{"compound": "MnIr2Zn", "space_group": "Fm-3m", "method": "r2SCAN meta-GGA", "absorption cross section per particle volume (C_abs/V) for a small sphere immersed in water, 400 to 700 nm [μm²/μm³]": 11, "absorption cross section per particle volume (C_abs/V) for a small sphere immersed in water, 700 to 1350 nm [μm²/μm³]": 3.7}
{"compound": "orthorhombic K2FeF5", "space_group": "Pnma", "method": "r2SCAN+U", "me*[010] [mₑ]": 17}
{"compound": "monoclinic C15H18BrNO4S", "space_group": "P2_1", "method": "r2SCAN+rVV10", "Vzz(N) [×10²¹ V/m²]": -10.8, "quadrupole asymmetry parameter for nitrogen": 0.08, "magnitude of CQ(N) [MHz]": 5.31, "highest N NQR frequency [MHz]": 4.09, "Vzz(S) [×10²¹ V/m²]": -27.8, "quadrupole asymmetry parameter for sulfur": 0.60}
{"compound": "monoclinic BiRuSe", "space_group": "P2_1/c", "method": "r2SCAN meta-GGA", "bandgap pressure coefficient αP [meV/GPa]": 10.7, "theoretical hydrostatic deformation potential of the gap (dE_g/dlnV) [eV]": -1.26, "theoretical logarithmic volume derivative of the minimum direct bandgap [eV]": -1.58, "bulk modulus [GPa]": 117}
{"compound": "CaCu5-type EuCu5", "method": "r2SCAN meta-GGA", "mean atoms-in-molecules (AIM) charge on Eu [e]": 1.31, "mean atoms-in-molecules (AIM) charge on Cu [e]": -0.26}
{"compound": "tetragonal Rh5ZnIn4", "space_group": "P4/mmm", "method": "r2SCAN meta-GGA", "R(450 nm) [%]": 46, "R(550 nm) [%]": 51, "R(633 nm) [%]": 53, "R(650 nm) [%]": 53}
{"compound": "monoclinic Zr2TiIn", "space_group": "C2/m", "method": "r2SCAN meta-GGA", "maximum spin moment within an atomic sphere [Bohr magnetons]": 1.28}
{"compound": "trigonal SnAs4Te7", "space_group": "P-3m1", "method": "r2SCAN+rVV10", "mean atoms-in-molecules (AIM) charge on Sn [e]": 0.66, "mean atoms-in-molecules (AIM) charge on As [e]": 0.20, "mean atoms-in-molecules (AIM) charge on Te [e]": -0.21}